HSE06 hybrid DFT predicts that W_Hf in baddeleyite-type hafnium oxide (charge -2, spin 1, about C1 symmetry, nucleus: W with 6 O at 2.03 to 2.36 Å, part of the defect and with the most spin) (remark: transition-metal guests' couplings missed their lab check; this charge is never the stable one; much of the isotropic part may be the PAW potential's error; the PAW potential made test molecules' isotropic parts too large; the orbital term is left out, and may be large; the isotropic part lacks core polarization; in a test radical the isotropic part was over 25% off the all-electron value) has a ¹⁸³W isotropic hyperfine coupling constant of -156 MHz.

DD-PBE0 on HSE06 geometries gives W_Si in silicon (charge 0, spin 1, about Td symmetry, nucleus: W with 4 Si at 2.44 to 2.45 Å, part of the defect and with the most spin) (remark: transition-metal guests' couplings missed their lab check; much of the isotropic part may be the PAW potential's error; the PAW potential made test molecules' isotropic parts too large; the orbital term is left out, and may be large; the isotropic part lacks core polarization) a ¹⁸³W isotropic hyperfine coupling constant of -45.6 MHz.

DD-PBE0 on HSE06 geometries predicts that the W_In–V_Ga pair in IGZO (space group P2/m) (Ga and Zn ordered in rows, charge +1, spin 1/2, on the In site with 6 O at a mean 2.19 Å, about C1 symmetry, nucleus: W with 7 O at 1.79 to 2.41 Å, part of the defect, 4.52 Å from the atom with the most spin) (remark: transition-metal guests' couplings missed their lab check; not fully relaxed; the PAW potential made test molecules' isotropic parts too large; the isotropic part lacks core polarization) has a ¹⁸³W isotropic hyperfine coupling constant of -0.08 MHz.

HSE06 hybrid DFT gives W_i in gallium nitride (charge +3, spin 1/2, about Cs symmetry, nucleus: W with 5 N at 1.97 to 2.49 Å and 1 Ga at 2.40 Å, part of the defect and with the most spin) (remark: transition-metal guests' couplings missed their lab check; much of the isotropic part may be the PAW potential's error; the PAW potential made test molecules' isotropic parts too large; the orbital term is left out, and may be large; the isotropic part lacks core polarization; in a test radical the isotropic part was over 25% off the all-electron value) a ¹⁸³W isotropic hyperfine coupling constant of -157 MHz.

HSE06 hybrid DFT gives W_i in 4H-silicon carbide (4H polytype, charge +3, spin 1/2, about Cs symmetry, nucleus: W with 6 C at 1.98 to 2.48 Å and 5 Si at 2.25 to 2.50 Å, part of the defect and with the most spin) (remark: transition-metal guests' couplings missed their lab check; much of the isotropic part may be the PAW potential's error; the PAW potential made test molecules' isotropic parts too large; the orbital term is left out, and may be large; the isotropic part lacks core polarization; in a test radical the isotropic part was over 25% off the all-electron value) a ¹⁸³W isotropic hyperfine coupling constant of -79.6 MHz.

PBEsol on HSE06 geometries predicts that W_Ga in beta-gallium oxide (space group C2/m) (charge +2, spin 1/2, on the Ga site with 6 O at a mean 2.00 Å, about Cs symmetry, nucleus: W with 6 O at 1.91 to 2.07 Å, part of the defect and with the most spin) (remark: transition-metal guests' couplings missed their lab check; much of the isotropic part may be the PAW potential's error; the PAW potential made test molecules' isotropic parts too large; the orbital term is left out, and may be large; the isotropic part lacks core polarization) has a ¹⁸³W isotropic hyperfine coupling constant of -65.7 MHz.